Simulation summary

| Compound | Space group | System | Theory | Remark | Result |
|---|---|---|---|---|---|
| the reaction CH2* → CH* + H* on Si-terminated Mo3Si(110) | - | - | harmonic transition-state theory on RPBE//rev-vdW-DF2 | - | log10(kf/s⁻¹) at 200 °C 8.1; log10(kf/s⁻¹) at 300 °C 8.9; log10(kf/s⁻¹) at 400 °C 9.6; log10(k_rev/s⁻¹) at 300 °C, per site at unit coverages 12.1 |
| InGaZnO4 | P2/m | substitutional N impurity at the O site paired with a Zn antisite on the Ga site, Ga and Zn ordered in rows, charge +3, spin 1/2, on the O site with 1 Ga and 3 In at a mean 2.15 Å, about C1 symmetry, nucleus: O with 1 N at 1.35 Å and 3 Zn at 2.07 to 2.19 Å, 1.35 Å from the atom with the most spin | DD-PBE0 on HSE06 geometries | - | isotropic part of the ¹⁷O hyperfine tensor -13.8 MHz; A_dip(¹⁷O) (A∥ = A_iso + 2A_dip) -22.5 MHz; ¹⁷O NQCC -11.5 MHz; net unpaired spin inside the atomic Voronoi polyhedron 0.116 electrons |
| SiO2(101) (α-cristobalite, 4.9 single Si-OH/nm²) | - | ordered monolayer of the silanetriol C6H8O3Si (O-H* + R-Si(OH)3 → O-Si(OH)2R* + H2O, R = phenyl) | BEEF-vdW on rev-vdW-DF2 geometries | not checked against measurements; the silanes aren't cross-linked; a small difference, which magnifies errors; at one density or more, includes a rearrangement of the surface | differential reaction energy per molecule from 2.45 to 4.90 molecules/nm² (negative = favorable) 0.0 eV |
| gaseous SiMeCl3 | - | name: trichloro(methyl)silane | binary-encounter-Bethe (BEB) theory on Hartree-Fock orbitals with an ωB97M-V threshold | not checked against measurements | electron-impact ionization rate constant (Maxwellian EEDF, Te = 2 eV) 1.8e-16 m³/s; electron-impact ionization rate constant (Maxwellian EEDF, Te = 3 eV) 2e-15 m³/s; electron-impact ionization rate constant (Maxwellian EEDF, Te = 5 eV) 1.6e-14 m³/s; electron-impact ionization rate constant (Maxwellian EEDF, Te = 10 eV) 9.4e-14 m³/s |
| wurtzite Al0.75Sc0.25N with Ca on 4.17% of the cation sites and Hf on 4.17% of the cation sites | - | stress-free, one quasi-random Al32Sc12Hf2Ca2N48 cell | HSE06 | - | ε⊥^S (static, E ⊥ c) 9.31; static dielectric constant parallel to c at constant strain, ε∥^S 12.76 |
| free-standing (010) slab of monoclinic (P21/c) Hf0.5Zr0.5O2 with 6 cation layers | - | ordering: alternating Hf/Zr planes, surface substitution: O → NH, 2 per face per cell, cell area: 27 Å² | HSE06 on r2SCAN+rVV10 geometries | not checked against measurements; sensitive to the arrangement of H; the k-mesh can miss a band edge | ionisation potential averaged over the two faces 6.25 eV; electron affinity E_vac − EC (avg. of both sides) 1.40 eV; computed Eg (counting any surface states) 4.85 eV |
| gas-phase reaction Cu(iPr-fmd)2 → Cu(iPr-fmd) + iPr-fmd | - | iPr-fmd: N,N'-diisopropylformamidinato | a collision-limit estimate on r2SCAN-D4//PBE0-D3(BJ) | not checked against measurements | common logarithm of an upper bound on the high-pressure-limit rate constant in s⁻¹ at 200 °C -10.0; common logarithm of an upper bound on the high-pressure-limit rate constant in s⁻¹ at 300 °C -4.5; common logarithm of an upper bound on the high-pressure-limit rate constant in s⁻¹ at 400 °C -0.7 |
| process CrO2H2(g) + e⁻ → CrO2H(g) + H⁺(g) + 2e⁻ | - | - | B2GP-PLYP-D3(BJ)//ωB97X-D3(BJ) | not checked against measurements; the double hybrid and the other functionals disagree; spin-contaminated | thermodynamic threshold energy at 0 K 18.04 eV |
| Pt5AlP | P4/mmm | - | r2SCAN + Boltzmann transport with electron-phonon scattering | this method missed its lab check on Hall coefficients for a constant mean free path | weak-field ordinary Hall coefficient at 295 K with the magnetic field along the a axis 10.7 ×10⁻¹⁰ m³/C; ordinary Hall resistivity per unit field ρH/B at 295 K for weak B along c (negative for electron-like conduction) 9.14 ×10⁻¹⁰ m³/C; direction-averaged initial slope dρ_H/dB of the ordinary Hall resistivity at 295 K (negative if electron-like) 10.2 ×10⁻¹⁰ m³/C; lattice-scattering-limited Hall mobility at 295 K based on averages over directions 49 cm2/V·s |
| Mo(W) Σ3 (112)/[1-10] symmetric tilt grain boundary, bcc Mo host with W at the boundary | - | area per solute atom of 0.73 nm² | r2SCAN | only its sign was checked against measurements | Δ(2γ_int) per solute atom in the Rice-Wang model, solute in the as-cleaved position (negative = embrittling) 0.34 eV; areal change in separation energy caused by the solute, with no solute rearrangement to other sites on the fracture surface 0.07 J m-2 |
| monoclinic HfO2 | P2_1/c | substitutional Al impurity at the Hf site, charge 0, spin 1/2, about C1 symmetry, nucleus: O with 3 Hf at 2.04 to 2.17 Å, 2.74 Å from the atom with the most spin | DD-PBE0 on HSE06 geometries | a lower, rearranged state exists | isotropic part of the ¹⁷O hyperfine tensor -8.72 MHz; A_dip(¹⁷O) (A∥ = A_iso + 2A_dip) -7.56 MHz; ¹⁷O NQCC 1.23 MHz; net unpaired spin inside the atomic Voronoi polyhedron 0.042 electrons |
| neutral P atom interacting with a neutral Mn atom in vacuum | - | lowest-energy state found, with respect to the isolated atoms | scalar-relativistic CCSD(T) | not checked against measurements | interaction potential at an internuclear distance of 1.2 Å 25.37 eV; interaction potential at an internuclear distance of 1.3 Å 16.02 eV; interaction potential at an internuclear distance of 1.4 Å 9.751 eV; interaction potential at an internuclear distance of 1.5 Å 5.663 eV; interaction potential at an internuclear distance of 1.6 Å 3.033 eV; interaction potential at an internuclear distance of 1.8 Å 0.445 eV |
| wurtzite AlN with 12.5% In and 12.5% Y on the cation sublattice | - | σ = 0, single SQS configuration, Al36In6Y6N48 | r2SCAN+rVV10 | - | mean basal-plane Born effective charge of Al (⊥ c) 2.59 e; mean Z*zz of Al (z ∥ c) 2.70 e; mean basal-plane Born effective charge of Y (⊥ c) 3.19 e; mean Z*zz of Y (z ∥ c) 3.33 e; mean basal-plane Born effective charge of In (⊥ c) 2.68 e; mean Z*zz of In (z ∥ c) 3.02 e |
| reaction Ir(MeCp)(cod)* + O* → Ir(cod)* + cyclo[C(CH3)(O)CHCHCHCH]* on Ir(211) | - | cod: 1,5-cyclooctadiene | harmonic transition-state theory on r2SCAN+rVV10//rev-vdW-DF2 | the same calculation in rev-vdW-DF2 missed its lab check on barriers; the saddle is only one stage's, and another may be higher; a much lower path may exist; DFT didn't follow the whole path | log10 of the forward rate constant in s⁻¹ at 200 °C, per site at unit coverages -18.8; log10 of the forward rate constant in s⁻¹ at 300 °C, per site at unit coverages -13.3; log10 of the forward rate constant in s⁻¹ at 400 °C, per site at unit coverages -9.4; log10(k_rev/s⁻¹) at 300 °C, per site at unit coverages -19.7 |
| Si(100)-(2×1), with one NH2 and one H on each dimer, and every NH2 on the same side of the row | - | recoil ejection of Si(NH2) from the surface, Si(NH2) group with 3 Si–Si bonds to the solid and its Si at 2.25 Å below the outermost atom, launched as a whole with 8.5 eV along the outward normal, 1.18 nm² surface cell, T = 0 K, single trajectory | r2SCAN molecular dynamics | - | ΔE_pot at 107.12 fs 6.50 eV; ΔE_pot at 137.97 fs 6.69 eV |
| aqueous cleavage of the Si-O bond of Si(C3H7)(OH)2-OSiH3 (a cluster model of a low-k film or a silane's monolayer) by HF with H3O⁺ | - | 3 more waters included explicitly, 1 mol dm⁻³ etchant with its components already associated, proceeds associatively | r2SCAN-D4/SMD//B3LYP-D4 | this method missed its lab check | ΔG of the reactant complex vs. separated reactants (25 °C) 20.6 kJ/mol; ΔG_TS1 vs. isolated reactants (Si–F bond making plus 3 H transfers, T = 25 °C) 66.6 kJ/mol; relative Gibbs energy of intermediate 1 (adduct, 25 °C, separated reactants = 0) 31.3 kJ/mol; Gibbs free energy of TS2 (2 H transfers) relative to the separated reactants at 25 °C 51.5 kJ/mol; G_rel of intermediate 2 (adduct, 25 °C, reference: reactants at infinite separation) 55.3 kJ/mol; relative Gibbs energy of the post-reaction complex (25 °C, separated reactants as zero) 5.4 kJ/mol |